Simulation summary

## VOF (P2₁/c, #14)
LDA results
shortest distance from V to another atom: 1.957 Å

## LiV2O4 (P2/m)
PBE results
shortest distance from V to another atom: 1.959 Å